We ran PET-OMat-S (machine-learned potential) on monoclinic RuCo2Ni (space group Cm) (+4.5% (010) biaxial strain) and found that its strain-induced change in total energy is 48.78 meV atom⁻¹ and its mean in-plane normal stress in the tension-positive convention is 14.20 GPa. When tetragonal ordered Ta0.75Nb0.25Ru (space group I4/mmm) (-1.6% uniaxial deformation along [110]) is calculated with PET-MAD-S 1.6 (machine-learned potential), the strain-induced change in total energy is 2.854 meV atom⁻¹ and the stress along the uniaxial loading direction (positive for tension) is -3.781 GPa. We ran SevenNet-0 (machine-learned potential) on orthorhombic Ta5Ru (space group Cmmm) (+4.5% shear, axes [010] and [100]) and found that its strain-induced change in total energy is 2.622 meV atom⁻¹ and its τ is 1.105 GPa. When 2H delafossite YCuO2 (-2.4% (10-10) biaxial strain) is calculated with PET-OMAD-S+D3(BJ) (machine-learned potential), the strain-induced change in total energy is 14.99 meV atom⁻¹ and the mean in-plane normal stress in the tension-positive convention is -6.839 GPa. When triclinic Ca2CrP3 (space group P-1) (-2% (001) biaxial strain) is calculated with PET-OMAD-S (machine-learned potential), the strain-induced change in total energy is 3.746 meV atom⁻¹ and the mean in-plane normal stress in the tension-positive convention is -1.692 GPa. We ran EAM (force field) on monoclinic PtCu (space group C2) (-3.6% (100) biaxial strain) and found that its strain-induced change in total energy is 35.62 meV atom⁻¹ and its mean in-plane normal stress in the tension-positive convention is -13.30 GPa. We ran GFN1-xTB (tight binding) on monoclinic Al7P6Sb (space group Cm) (uniaxial [010] strain of +1.5%, laterally clamped) and found that its strain-induced change in total energy is 1.913 meV atom⁻¹ and its stress along the uniaxial loading direction (positive for tension) is 1.834 GPa. We ran PET-OMat-S+D3(BJ) (machine-learned potential) on tetragonal K2LiAg3V2O8 (space group P-4) (+2% biaxial (001) strain at constant perpendicular cell length) and found that its strain-induced change in total energy is 5.347 meV atom⁻¹ and its mean in-plane normal stress in the tension-positive convention is 2.752 GPa. When tetragonal AgCu (space group P4/mmm) (-1% uniaxial deformation along [100]) is calculated with EAM (force field), the strain-induced change in total energy is 0.950 meV atom⁻¹ and the stress along the uniaxial loading direction (positive for tension) is -2.122 GPa. When orthorhombic ordered CdS0.6Te0.4 (space group Imm2) (+1.5% (010) biaxial strain) is calculated with Stillinger-Weber (force field), the strain-induced change in total energy is 3.884 meV atom⁻¹ and the mean in-plane normal stress in the tension-positive convention is 1.456 GPa. We ran CHGNet 0.3.0 (machine-learned potential) on tetragonal Mg5PdIn2 (space group I4/mmm) (+1% biaxial (001) strain at constant perpendicular cell length) and found that its strain-induced change in total energy is 1.243 meV atom⁻¹ and its mean in-plane normal stress in the tension-positive convention is 0.974 GPa. When orthorhombic ordered Hf0.5Ti0.5PdNiAl (space group Pmn2_1) (-1% (001) biaxial strain) is calculated with PET-MAD-S 1.6 (machine-learned potential), the strain-induced change in total energy is 0.780 meV atom⁻¹ and the mean in-plane normal stress in the tension-positive convention is -0.878 GPa.